Calculations on Y12Ge5S28 [P1, #1] with r²SCAN yield a ⟨V_Bader⟩(Y) of 14.6 Å3, a ⟨V_Bader⟩(Ge) of 11.6 Å3 and a ⟨V_Bader⟩(S) of 26.3 Å3.